Computed values

At the ΔSCF with PBEsol level, Ce:{Lu12}[Al8](Al12)O48 shows an emission energy of 2.530 eV.

According to ΔSCF with PBEsol, {Lu6Y6}[Al4Mg2Sc2](Al6Ga4Si2)O48:Ce has an emission energy of 2.488 eV.

At the ΔSCF with PBEsol level, Ce:{Tb7Lu5}[Sc6Mg2](Al10Si2)O48 shows an emission energy of 2.437 eV.

At the VASP (LDA) level, {Ca6Tb6}[Al4Hf4](Al10Si2)O48:Ce shows an emission energy of 2.647 eV and a vibrational width at 300 K of 218 meV.